DFT results

rVV10 run on α-moly disilicide, (001) facet, 3.9 Å film finished: density of states within about 0.2 eV of the Fermi energy = 1.264 states/eV per atom